First-principles data

rev-vdW-DF2 predicts that WVSeTe3 [P3m1, No. 156] (on the lattice of WMoSeTe3) (remark: doubtful) has a density of states within about 0.2 eV of the Fermi energy of 0.334 states/eV per atom and a spin polarization ratio near the Fermi energy of -38.30 %. r2SCAN gives C14 Laves phase ScRe2 a density of states within about 0.4 eV of the Fermi energy of 0.638 states/eV per atom. PET-OMAD-S (machine-learned potential) predicts that safflorite (CoAs2) [Pnnm, No. 58] (+2% uniaxial strain along [100], other dimensions held) has an E_strain of 4.594 meV/atom and a tension-positive uniaxial stress of 4.738 GPa. optB88-vdW predicts that GeCdZn2O4 [Pm, No. 6] has a computed direct gap E_g,dir of 1.842 eV.